First-principles data

Crystal & Symmetry & Case & Functional & Remark & Result \\
\hline
TaNbRu2 & P4/mmm & - & optPBE-vdW & - & density of states within about 0.4 eV of the Fermi level 1.100 states/eV per atom; energy of mixing from TaRu and NbRu in the P4/mmm structure 0.037 meV/atom \\
Hf$_6$GeAs$_2$ & P$\bar{6}$2m & - & HSE12s & - & density of states within about 0.2 eV of the Fermi level 0.285 states/eV per atom \\
Ba-Mg-In-Al compound Ba$_2$Mg$_3$In$_4$Al & P$\bar{4}$m2 & - & optPBE-vdW & - & density of states within about 0.4 eV of the Fermi level 0.456 states/eV per atom \\
Ti-Ta-W-Mo compound TiTa$_2$W$_2$Mo$_4$ & C2/m & (100) slab, slab thickness = 12.8 Å & HISS & - & calculated band gap 0.00 eV \\
CV$_2$ & P$\bar{3}$m1 & vanadium-site indium (In$_\text{V}$), 1 out of 18 & r²SCAN & - & substitution energy 3.30 eV \\
Ba-Rh-Pt-In compound BaRhPtIn$_2$ & P4/nmm & neutral rhodium vacancy (V$_\text{Rh}$), supercell size: 30 atoms, reference: pure elements & LDA & doubtful: it includes the strain energy of another functional's geometry & defect formation energy 0.60 eV \\
lithium lanthanum titanium oxide (LiLa$_3$Ti$_4$O$_{12}$) & Cm & neutral oxygen vacancy (V$_\text{O}$) (site 8 of 8), supercell size: 40 atoms, reference: pure elements & r²SCAN+rVV10 & - & defect formation energy 6.78 eV \\
thallium(I) phosphate (Tl$_3$PO$_4$) & P6$_3$ & phosphorus-site arsenic (As$_\text{P}$), 1 out of 4 & HSE06 & doubtful: it includes the strain energy of another functional's geometry & substitution energy 4.14 eV \\
Ni$_6$TiSi$_3$Ge & Amm2 & - & MACE-MPA-0 (machine-learned potential) & - & energy of formation -0.55 eV/atom \\
Ru-Co compound Ru$_4$Co & R$\bar{3}$m & - & GGA-PBEsol & without LO-TO splitting & top optical phonon 244 cm-1 \\
magnesium copper phosphide (MgCuP) & P6$_3$/mmc & magnesium-site gallium (Ga$_\text{Mg}$), x_Ga = 5.56% & SCAN+rVV10 & - & density of states within about 0.4 eV of the Fermi level 0.088 states/eV per atom \\
nickel silver sulfide (Ni$_4$AgS$_8$) & F$\bar{4}$3m & - & GGA-PBEsol & - & energy of formation -0.29 eV/atom \\